Calculated properties

Crystal & Space group & System & Method & Remark & Result \\
\hline
InP & - & complex formed by a Mg dopant on an In site and an O dopant on a P site, minimum-energy configuration at every charge state & HSE06 & - & relaxation volume of the defect with charge 0 -26.5 Å^3; strain derivative of the formation energy in charge state 0 under tensile biaxial strain in the (001) plane 107 meV/%; strain derivative of the defect formation energy for uniaxial stress along [110] (tensile strain positive), charge state 0, minimum over defect orientations 52 meV/%; rate of change of the formation energy with uniaxial-stress tensile strain along [110], q = 0, highest value over orientations 54 meV/% \\
4H-SiC & P63mc & Ga on Si's site next to vanadium (V, which isn't a vacancy) on Si's site, in its lowest form at each charge & HSE06 & the pair may not be bound; not checked against measurements & ΔV$_{rel}$ (q = -2, E$_{F}$ = E$_{V}$) 11.1 Å^3; relaxation volume in charge state -2 with the Fermi level at the conduction band minimum 10.3 Å^3; biaxial strain coefficient of the formation energy ((001) plane, tensile strain positive) in charge state -2, Fermi energy at the valence-band maximum -268 meV/%; strain sensitivity of the charged-state formation energy at the VBM, q = -2, uniaxial tensile stress along [100], signed per unit tensile strain -106 meV/% \\
rutile SnO$_{2}$ & P4$_{2}$/mnm & Be interstitial, at the energy minimum of the migration path & HSE06 & not checked against measurements & ΔV$_{rel}$ (q = +2, E$_{F}$ = E$_{V}$) 3.3 Å^3; relaxation volume in charge state +2 with the Fermi level at the conduction band minimum 20.9 Å^3 \\
GaN & - & complex formed by an As dopant on a N site and a Mn dopant on a Ga site, minimum-energy configuration at every charge state & HSE06 & not checked against measurements & ΔV$_{rel}$ (q = -1, E$_{F}$ = E$_{V}$) 20.4 Å^3; relaxation volume in charge state -1 with the Fermi level at the conduction band minimum 14.3 Å^3; biaxial strain coefficient of the formation energy ((001) plane, tensile strain positive) in charge state -1, Fermi energy at the valence-band maximum -395 meV/%; strain sensitivity of the charged-state formation energy at the VBM, q = -1, uniaxial tensile stress along [100], signed per unit tensile strain -134 meV/% \\
zinc-blende GaP & F-43m & Mg on Ga's site next to a vacancy of P, in its lowest form at each charge & DD-r2SCAN & not checked against measurements & ΔV$_{rel}$ (q = -2, E$_{F}$ = E$_{V}$) -14.3 Å^3; relaxation volume in charge state -2 with the Fermi level at the conduction band minimum -8.6 Å^3; min. slope of formation energy vs. (001) biaxial tensile strain across orientational variants of the defect, q = -2, E$_{F}$ = VBM 19 meV/%; upper bound over defect orientations of the formation energy change per unit tensile biaxial strain in the (001) plane, charge -2, Fermi level at VBM 241 meV/%; dE_f/dε for uniaxial stress ∥ [110] (ε > 0 in tension, q = -2, E$_{F}$ = E$_{VBM}$, min. over orientations) -26 meV/%; maximum strain derivative of the defect formation energy over orientations, uniaxial tension along [110], charge state -2, Fermi level at the VBM 146 meV/% \\
zinc-blende GaAs & F-43m & Si on As's site next to Si on Ga's site, in its lowest form at each charge & HSE06 & - & relaxation volume of the defect with charge 0 -5.3 Å^3; strain derivative of the formation energy in charge state 0 under tensile biaxial strain in the (001) plane 27 meV/%; strain derivative of the defect formation energy for uniaxial stress along [110] (tensile strain positive), charge state 0, minimum over defect orientations 13 meV/%; rate of change of the formation energy with uniaxial-stress tensile strain along [110], q = 0, highest value over orientations 14 meV/% \\
β-Si$_{3}$N$_{4}$ & P6$_{3}$/m & complex formed by a C dopant on a Si site and a Hf dopant on a Si site, minimum-energy configuration at every charge state & r2SCAN & not checked against measurements & relaxation volume of the defect with charge 0 5.0 Å^3; strain derivative of the formation energy in charge state 0 under tensile biaxial strain in the (001) plane -254 meV/%; strain derivative of the defect formation energy for uniaxial stress along [100] (tensile strain positive), charge state 0, minimum over defect orientations -240 meV/%; rate of change of the formation energy with uniaxial-stress tensile strain along [100], q = 0, highest value over orientations 36 meV/% \\
orthorhombic ZrSi$_{2}$ & Cmcm & F bound to the Zr vacancy, 1-fold Si-coordinated F, matrix Si moved away from the lattice positions & r2SCAN & rough, from a coarse k-mesh & Ω$_{rel}$ -3.5 Å^3 \\
cubic NiAl & Pm-3m & I bound to the Al vacancy, I coordinated by 8 Ni and 6 Al & r2SCAN & rough, from a coarse k-mesh & Ω$_{rel}$ 12.6 Å^3 \\
hexagonal close-packed Ti & - & Nb-vacancy complex, at the energy minimum of the migration path & r2SCAN & a rival form or path lies close; the same calculation in PBEsol missed its lab check & Ω$_{rel}$ -5.6 Å^3 \\
rhombohedral LaAlO$_{3}$ & - & complex formed by a Hf dopant on an Al site and the H interstitial, minimum-energy configuration at every charge state & DD-r2SCAN & rough, as the host's stress is far from linear; not checked against measurements & ΔV$_{rel}$ (q = +1, E$_{F}$ = E$_{V}$) 19.8 Å^3; relaxation volume in charge state +1 with the Fermi level at the conduction band minimum 18.5 Å^3 \\
orthorhombic Cu$_{3}$Al & Pmmn & complex formed by the O interstitial and a Cu vacancy, V_Cu(4e), a shorter than b & r2SCAN & - & relaxation volume V$_{rel}$ calculated with a supercell of 192 lattice sites 4.2 Å^3; nearest defect atom–Al distance 1.81 Å; d(O–vac) 1.62 Å; QTAIM charge of the O defect atom -1.58 e \\
β-Ga2O3 & C2/m & Ca on Ga's site next to F on O's site, in its lowest form at each charge & HSE06 & not checked against measurements & ΔV$_{rel}$ (q = +1, E$_{F}$ = E$_{V}$) 14.0 Å^3; relaxation volume in charge state +1 with the Fermi level at the conduction band minimum 21.4 Å^3 \\
wurtzite AlN & P63mc & C on N's site next to S on N's site, in its lowest form at each charge & DD-r2SCAN & the pair may not be bound; not checked against measurements & ΔV$_{rel}$ (q = +2, E$_{F}$ = E$_{V}$) 13.7 Å^3; relaxation volume in charge state +2 with the Fermi level at the conduction band minimum 27.7 Å^3; biaxial strain coefficient of the formation energy ((001) plane, tensile strain positive) in charge state +2, Fermi energy at the valence-band maximum -217 meV/%; dE_f/dε for uniaxial stress ∥ [100] (ε > 0 in tension, q = +2, E$_{F}$ = E$_{VBM}$, min. over orientations) -100 meV/%; maximum strain derivative of the defect formation energy over orientations, uniaxial tension along [100], charge state +2, Fermi level at the VBM -66 meV/% \\
c-BAs & - & Au interstitial, at the energy minimum of the migration path & HSE06 & not checked against measurements & ΔV$_{rel}$ (q = +1, E$_{F}$ = E$_{V}$) 26.7 Å^3; relaxation volume in charge state +1 with the Fermi level at the conduction band minimum 25.6 Å^3 \\
MgO & - & Ni dopant on a Mg site, minimum-energy configuration at every charge state & r2SCAN & not checked against measurements & ΔV$_{rel}$ (q = +1, E$_{F}$ = E$_{V}$) -1.7 Å^3; relaxation volume in charge state +1 with the Fermi level at the conduction band minimum 8.1 Å^3 \\
ordered Hf$_{0.5}$Zr$_{0.5}$O$_{2}$ & Pc & complex formed by a Mg dopant on a Hf site and a Sc dopant on a Hf site, ordered alloy, lowest-energy configuration for each charge state & DD-r2SCAN & not checked against measurements & ΔV$_{rel}$ (q = -1, E$_{F}$ = E$_{V}$) 3.2 Å^3; relaxation volume in charge state -1 with the Fermi level at the conduction band minimum 1.0 Å^3; biaxial strain coefficient of the formation energy ((001) plane, tensile strain positive) in charge state -1, Fermi energy at the valence-band maximum 31 meV/%; strain sensitivity of the charged-state formation energy at the VBM, q = -1, uniaxial tensile stress along [100], signed per unit tensile strain 79 meV/% \\
CuAu-I ordered In$_{0.5}$Ga$_{0.5}$As & - & complex formed by a Si dopant on an In site and an In vacancy, ordered alloy, lowest-energy configuration for each charge state & DD-r2SCAN & the spin is unsure; not checked against measurements & relaxation volume of the defect with charge 0 -35.8 Å^3; strain derivative of the formation energy in charge state 0 under tensile biaxial strain in the (001) plane 179 meV/%; formation energy change per unit tensile strain under uniaxial stress along [100] (tetragonal axes), lowest value over orientations, q = 0 52 meV/%; max. dE_f/dε over orientations (uniaxial stress ∥ [100], tetragonal cell, tensile ε > 0, q = 0) 123 meV/% \\
alpha-quartz SiO$_{2}$ & - & complex formed by a N dopant on an O site and the Li interstitial, minimum-energy configuration at every charge state & r2SCAN & not checked against measurements & relaxation volume of the defect with charge 0 11.6 Å^3; strain derivative of the formation energy in charge state 0 under tensile biaxial strain in the (001) plane -60 meV/%; strain derivative of the defect formation energy for uniaxial stress along [100] (tensile strain positive), charge state 0, minimum over defect orientations -35 meV/%; rate of change of the formation energy with uniaxial-stress tensile strain along [100], q = 0, highest value over orientations -19 meV/% \\
baddeleyite-type HfO$_{2}$ & - & complex formed by an In dopant on a Hf site and the H interstitial, minimum-energy configuration at every charge state & HSEsol & not checked against measurements & relaxation volume of the defect with charge 0 3.8 Å^3; strain derivative of the formation energy in charge state 0 under tensile biaxial strain in the (001) plane -76 meV/%; strain derivative of the defect formation energy under uniaxial tension along [100], charge state 0 -32 meV/% \\
ZnO & - & complex formed by a Cu dopant on a Zn site and a N dopant on an O site, minimum-energy configuration at every charge state & DD-r2SCAN & not checked against measurements & relaxation volume of the defect with charge 0 0.7 Å^3; strain derivative of the formation energy in charge state 0 under tensile biaxial strain in the (001) plane -8 meV/%; strain derivative of the defect formation energy for uniaxial stress along [100] (tensile strain positive), charge state 0, minimum over defect orientations -29 meV/%; rate of change of the formation energy with uniaxial-stress tensile strain along [100], q = 0, highest value over orientations 11 meV/% \\
TiC & Fm-3m & S trapped at a vacancy of Ti, S next to 5 Ti and 6 C, host C displaced off the lattice sites & r2SCAN & rough, from a coarse k-mesh & Ω$_{rel}$ 6.6 Å^3 \\
Si & - & complex formed by Se at a substitutional site and the H interstitial, minimum-energy configuration at every charge state & r2SCAN & - & ΔV$_{rel}$ (q = +1, E$_{F}$ = E$_{V}$) 9.6 Å^3; relaxation volume in charge state +1 with the Fermi level at the conduction band minimum 6.8 Å^3; biaxial strain coefficient of the formation energy ((001) plane, tensile strain positive) in charge state +1, Fermi energy at the valence-band maximum -74 meV/%; dE_f/dε for uniaxial stress ∥ [110] (ε > 0 in tension, q = +1, E$_{F}$ = E$_{VBM}$, min. over orientations) -52 meV/%; maximum strain derivative of the defect formation energy over orientations, uniaxial tension along [110], charge state +1, Fermi level at the VBM -17 meV/% \\
c-In$_{2}$O$_{3}$ & - & complex formed by a N dopant on an O site and a Si dopant on an In site, minimum-energy configuration at every charge state & DD-r2SCAN & not checked against measurements & ΔV$_{rel}$ (q = +3, E$_{F}$ = E$_{V}$) -0.3 Å^3; relaxation volume in charge state +3 with the Fermi level at the conduction band minimum 16.8 Å^3 \\
cubic HfN & Fm-3m & Cl bound to the Hf vacancy, Cl coordinated by 6 N and 4 Hf & r2SCAN & rough, from a coarse k-mesh & Ω$_{rel}$ 8.5 Å^3 \\
cubic Y$_{2}$O$_{3}$ & Ia-3 & complex formed by a Hf dopant on an Y site and an Y vacancy, minimum-energy configuration at every charge state & DD-r2SCAN & not checked against measurements & ΔV$_{rel}$ (q = -2, E$_{F}$ = E$_{V}$) 2.4 Å^3; relaxation volume in charge state -2 with the Fermi level at the conduction band minimum -6.9 Å^3; min. slope of formation energy vs. (001) biaxial tensile strain across orientational variants of the defect, q = -2, E$_{F}$ = VBM -56 meV/%; upper bound over defect orientations of the formation energy change per unit tensile biaxial strain in the (001) plane, charge -2, Fermi level at VBM 4 meV/%; dE_f/dε for uniaxial stress ∥ [110] (ε > 0 in tension, q = -2, E$_{F}$ = E$_{VBM}$, min. over orientations) -67 meV/%; maximum strain derivative of the defect formation energy over orientations, uniaxial tension along [110], charge state -2, Fermi level at the VBM 52 meV/% \\
monoclinic ZrO2 & P21/c & Sc on Zr's site next to Ta on Zr's site, in its lowest form at each charge & DD-r2SCAN & not checked against measurements & relaxation volume of the defect with charge 0 -4.5 Å^3; strain derivative of the formation energy in charge state 0 under tensile biaxial strain in the (001) plane 97 meV/%; strain derivative of the defect formation energy under uniaxial tension along [100], charge state 0 24 meV/% \\
alpha-Al2O3 & R-3c & Ca on Al's site next to interstitial Cu, in its lowest form at each charge & DD-r2SCAN & not checked against measurements & ΔV$_{rel}$ (q = +1, E$_{F}$ = E$_{V}$) 23.0 Å^3; relaxation volume in charge state +1 with the Fermi level at the conduction band minimum 31.1 Å^3 \\
sinoite (Si$_{2}$N$_{2}$O) & - & He interstitial, at the energy minimum of the migration path & HSE06 & not checked against measurements & relaxation volume of the defect with charge 0 3.2 Å^3 \\
B1 ZrN & - & complex formed by a F dopant on a N site and a N vacancy, at the energy minimum of the migration path & RPBE & not checked against measurements & Ω$_{rel}$ 5.2 Å^3 \\
ZnSe & - & complex formed by a Cl dopant on a Se site and an In dopant on a Zn site, minimum-energy configuration at every charge state & r2SCAN & the pair may not be bound; not checked against measurements & ΔV$_{rel}$ (q = +2, E$_{F}$ = E$_{V}$) 23.2 Å^3; relaxation volume in charge state +2 with the Fermi level at the conduction band minimum 44.2 Å^3; biaxial strain coefficient of the formation energy ((001) plane, tensile strain positive) in charge state +2, Fermi energy at the valence-band maximum -78 meV/%; dE_f/dε for uniaxial stress ∥ [110] (ε > 0 in tension, q = +2, E$_{F}$ = E$_{VBM}$, min. over orientations) -42 meV/%; maximum strain derivative of the defect formation energy over orientations, uniaxial tension along [110], charge state +2, Fermi level at the VBM -37 meV/% \\
TaN & P-6m2 & Br migration by the interstitial mechanism, at rest Br takes a site of N and pushes that atom out, at the highest saddle for diffusion in three dimensions, Br next to 5 N and 5 Ta, host N/Ta displaced off the lattice sites & r2SCAN & rough, from a coarse k-mesh & Ω$_{rel}$ 28.7 Å^3 \\